{"compound": "Sr3Al4Si2", "space_group": "C2/m", "method": "r²SCAN", "unscreened plasma energy of free electrons [eV]": 2.80, "least unscreened plasma energy over polarisations [eV]": 2.38, "lowest plasmon [eV]": 12.17, "sunlight absorbed by an opaque piece [%]": 59, "daylight through a 10 nm film [%]": 29, "width of hyperbolic range [eV]": 0.00}
{"compound": "Cu2TiSn", "space_group": "P4/mmm", "method": "r²SCAN", "bulk modulus [GPa]": 124}
{"compound": "intermetallic RhPd5", "space_group": "#123", "method": "r²SCAN", "volume [Å³ per atom]": 15}
{"compound": "Cs2LiAl3F12 (cesium lithium aluminum fluoride)", "space_group": "#166", "method": "r²SCAN", "mean Bader basin volume (Cs) [Å³]": 34.4, "mean Bader basin volume (Li) [Å³]": 3.1, "mean Bader basin volume (Al) [Å³]": 3.0, "mean Bader basin volume (F) [Å³]": 13.7}
{"compound": "intermetallic LuZn3", "space_group": "#62", "method": "r²SCAN", "electrons per atom (filled shells, Lu 5d)": 3.0, "band centre from the Fermi level (filled shells, Lu 5d) [eV]": -2.28, "electrons per atom (filled shells, Lu 4f)": 14, "band centre from the Fermi level (filled shells, Lu 4f) [eV]": -5.02, "electrons per atom (filled shells, Zn 3d)": 9.9, "band centre from the Fermi level (filled shells, Zn 3d) [eV]": -7.41}
{"compound": "BaUZrO6 (barium uranium zirconium oxide)", "space_group": "#163", "method": "r²SCAN", "energy above hull [meV/atom]": 74, "cohesive energy [eV/atom]": 6.83, "density [g/cm³]": 6.00, "formation energy with spin-orbit coupling [eV/atom]": -3.499}
{"compound": "Al2CaGeO6", "space_group": "#148", "method": "r²SCAN", "electron mass (in the ab plane) [m_e]": 0.45, "electron mass (along c) [m_e]": 0.52}
{"compound": "SrSnSe2F", "space_group": "P4/nmm", "method": "r²SCAN", "elastic constant (C11) [GPa]": 104, "elastic constant (C12) [GPa]": 29.6, "elastic constant (C13) [GPa]": 25.8, "elastic constant (C33) [GPa]": 36.5, "elastic constant (C44) [GPa]": 14.0, "elastic constant (C66) [GPa]": 32.3}
{"compound": "Cs6OTe2", "space_group": "#225", "method": "HSE06", "theoretical least direct gap [eV]": 2.57, "theoretical band gap with spin-orbit coupling [eV]": 2.33, "theoretical least direct gap with spin-orbit coupling [eV]": 2.33}
{"compound": "Cs2TiI6O18", "space_group": "#148", "method": "r²SCAN", "elastic constant (C15) [GPa]": 3.7}
{"compound": "LiP7 (lithium phosphide)", "space_group": "#142", "method": "r²SCAN", "electron mass (in the ab plane) [m_e]": 3.7, "electron mass (along c) [m_e]": 0.81}
{"compound": "YbSbO3", "space_group": "#148", "method": "r²SCAN", "magnetic moment [μB per atom]": 0.0}